Within r2SCAN+rVV10, one Xe atom in amorphous SiO2 of low density (remark: not checked against measurements; the glass is a bond-switching model) is found to have an energy of solution at the energetically preferred site (w.r.t. the free gas, negative means bound, median of 5 model cells) of -0.35 eV and an E$_{sol}$ + ΔZPE (lowest-energy site, free-gas reference, negative if bound, median of 5 cells) of -0.34 eV.